{"compound": "monoclinic InGaTa2O8", "space_group": "#8", "method": "LDA", "mean electron effective mass [m_e]": 0.78}
{"compound": "trigonal NaGeBiTe3", "space_group": "#156", "system": "-1% uniaxial strain along [0001]", "method": "PBEsol", "mean electron effective mass [m_e]": 0.16}
{"compound": "monoclinic BeAs2", "space_group": "#15", "system": "at 12 GPa", "method": "PBEsol", "remark": "doubtful: the gap is so narrow that the bands may be inverted", "mean electron effective mass [m_e]": 0.36}
{"compound": "NaB6C", "space_group": "Amm2", "system": "+3% biaxial strain in the (001) plane, other dimensions held", "method": "HSE06", "mean electron effective mass [m_e]": 0.35}
{"compound": "tetragonal LaScAl2O6", "space_group": "#123", "system": "+2.25% shear strain between [100] and [001]", "method": "AM05", "remark": "doubtful: the result may have an error that comes from the set-up or the analysis", "mean electron effective mass [m_e]": 0.73}
{"compound": "rhombohedral In4Al3P4As3", "space_group": "#160", "system": "at 0.5 GPa", "method": "r²SCAN", "mean electron effective mass [m_e]": 0.11}
{"compound": "triclinic C10H10Br2N2", "space_group": "#2", "system": "at 3 GPa", "method": "HISS", "mean electron effective mass [m_e]": 1.60}
{"compound": "rhombohedral MnCr2SnO6", "space_group": "#146", "method": "PBEsol", "mean electron effective mass [m_e]": 1.66}
{"compound": "trigonal Cd6S2SeTe3", "space_group": "#156", "method": "SCAN", "mean electron effective mass [m_e]": 0.09}
{"compound": "triclinic Cu2ZnCdGa2S6", "space_group": "#1", "system": "+2.4% biaxial strain in the (001) plane", "method": "r2SCAN+D3(BJ)", "mean electron effective mass [m_e]": 0.16}
{"compound": "MgPbP2", "space_group": "I-42d", "system": "+2.4% uniaxial strain along [001], other dimensions held", "method": "GAM", "mean electron effective mass [m_e]": 0.08}
{"compound": "orthorhombic PbHgSe2", "space_group": "#62", "method": "mTASK", "mean electron effective mass [m_e]": 0.29}
{"compound": "cubic strontium fluorotitanate", "space_group": "#225", "method": "PBEsol", "remark": "doubtful", "mean electron effective mass [m_e]": 4.96}
{"compound": "Sr3AsClBr2", "space_group": "P4/mmm", "system": "+1% biaxial strain in the (001) plane, other dimensions held", "method": "LAK", "mean electron effective mass [m_e]": 0.43}
{"compound": "monoclinic KPbCoH6", "space_group": "#8", "method": "optB86b-vdW", "remark": "doubtful", "mean electron effective mass [m_e]": 0.85}
{"compound": "SrBi2TiO6", "space_group": "R3", "method": "SCAN", "remark": "doubtful", "mean electron effective mass [m_e]": 1.69}
{"compound": "cubic Ge3Cl8", "space_group": "#219", "system": "at 4 GPa", "method": "rVV10", "mean electron effective mass [m_e]": 0.86}
{"compound": "triclinic C18H15ClF3NO", "space_group": "#1", "method": "HSE06+D3(BJ)", "mean electron effective mass [m_e]": 1.81}
{"compound": "monoclinic Cd8SeS3Te4", "space_group": "#5", "method": "HSE06", "mean electron effective mass [m_e]": 0.12}
{"compound": "dimorphite (tetraarsenic trisulfide)", "space_group": "#62", "system": "at 1.5 GPa", "method": "N12", "mean electron effective mass [m_e]": 0.92}
{"compound": "monoclinic InGaAl4Se6", "space_group": "#8", "method": "rev-vdW-DF2", "mean electron effective mass [m_e]": 0.26}
{"compound": "Rb2PbTe2", "space_group": "Ibam", "method": "AK13", "remark": "doubtful", "mean electron effective mass [m_e]": 3.67}
{"compound": "CdI2-type silicon(IV) sulfide", "space_group": "#164", "system": "at 4 GPa", "method": "LDA", "mean electron effective mass [m_e]": 0.32}
{"compound": "orthorhombic CdZn3S2Se2", "space_group": "#25", "method": "LDA", "mean electron effective mass [m_e]": 0.12}